Simulation summary

crystal & space group & method & remark & E$_{f}$ [eV per atom] & experimental value \\
\hline
Li$_{4}$SnSiS$_{6}$ & Cm, No. 8 & SevenNet-0+D3(BJ) (machine-learned potential) & - & -1.09 & - \\
Mn$_{4}$Rh$_{4}$BiSb$_{3}$ & P$\bar{4}$3m, No. 215 & r2SCAN+rVV10 & - & -0.40 & - \\
TaNi$_{3}$ & Pm$\bar{3}$n, No. 223 & MS1 & - & -0.25 & - \\
LaAsO$_{4}$ & I4$_{1}$/amd, No. 141 & SevenNet-0 (machine-learned potential) & - & -2.42 & LaAsO4 (P21/c): formation enthalpy -1556.9 kJ/mol (298 K) \\
RuNi$_{2}$Cu & P$\bar{6}$m2, No. 187 & DFT (PBEsol) & - & 0.10 & - \\
TlVBr$_{6}$ & C2/m, No. 12 & r2SCAN meta-GGA & - & -0.93 & - \\
MgAuZn & Imma & DFT (PBEsol) & - & -0.38 & - \\
Ba2CdBiAs & Cmc21 & DFT (PBEsol) & - & -0.88 & - \\
L21 TiPd$_{2}$Sn & - & HSE06 hybrid DFT & doubtful: it includes the strain energy of another functional's geometry & -0.77 & - \\
CsVS2 & C2/c & MS-PBEl & doubtful: it includes the strain energy of another functional's geometry & -1.14 & - \\
Zr$_{2}$WTiSi$_{4}$ & Pm, No. 6 & MS-B86bl & - & -0.57 & - \\
Sn3Ge2 & R3m & DFT (PBEsol) & - & 0.04 & - \\
La$_{2}$SH$_{4}$ & R$\bar{3}$m, No. 166 & r2SCAN+SOC & - & -1.21 & - \\
DyAu3Ga2 & P6/mmm & DFT (PBEsol) & doubtful: the run may have ended in a false, metastable or unconverged electronic or spin state & -0.42 & - \\
Au$_{3}$VTe$_{4}$ & P$\bar{4}$3m, No. 215 & vdW-DF & - & 0.03 & - \\
Pt$_{2}$S$_{2}$SeTe & Pm, No. 6 & vdW-DF3-opt1 & - & -0.41 & - \\
ZrIn2Ga & I4/mmm & PBEsol+SOC & doubtful: it includes the strain energy of another functional's geometry & -0.38 & - \\
CsAlC$_{2}$O$_{6}$ & R$\bar{3}$, No. 148 & DFT (PBEsol) & - & -2.01 & - \\
monoclinic Nb$_{6}$C$_{5}$ & - & HSE06 hybrid DFT & - & -0.78 & - \\
LiMn$_{2}$GaO$_{4}$ & I$\bar{4}$2m, No. 121 & DFT (PBEsol) & not the ground state & -1.60 & - \\
InGa$_{2}$S$_{2}$ & R3m, No. 160 & DFT (PBEsol) & - & -0.37 & - \\
YLu$_{3}$S$_{8}$ & P1, No. 1 & HSE06 hybrid DFT & doubtful: it includes the strain energy of another functional's geometry & -1.87 & - \\
NbPd & P4/nmm, No. 129 & SCAN & doubtful: it includes the strain energy of another functional's geometry & -0.34 & - \\
Lu$_{2}$Si$_{2}$O$_{7}$ & Fd$\bar{3}$m, No. 227 & DFT-LDA & - & -3.58 & - \\